DFT results

According to DFT (r2SCAN), ordered Sr₀.₅Ca₀.₅MgAg₂ (Pmm2) (+2.4% equibiaxial strain in (010)) has an average DOS within approximately ±0.2 eV of the Fermi level of 0.440 states/eV per atom, a strain-induced change in total energy of 5.490 meV/atom and an average in-plane stress (tensile positive) of 1.572 GPa.

At the DFT (r2SCAN) level, TaV₂C₂ (Immm) shows an average DOS within approximately ±0.2 eV of the Fermi level of 0.455 states/eV per atom.

According to hybrid DFT (HSE06), RuCo₄Cu₄ (I4/mmm) has an average DOS within approximately ±0.2 eV of the Fermi level of 0.295 states/eV per atom, a DOS spin polarization near EF of -38.62 % and a largest single-site spin moment (m_max) of 2.290 μB.

According to r2SCAN-L, V₃Ir₃Ge₂Si (P-62m) has an average DOS within approximately ±0.2 eV of the Fermi level of 0.578 states/eV per atom, a DOS spin polarization near EF of 32.52 % and a largest single-site spin moment (m_max) of 1.660 μB.